DFT results

1. tetragonal CdZn2Zr2 in I4/mmm: the RPA on the bulk modulus (on r²SCAN's orbitals) bulk modulus by the RPA 97.8 GPa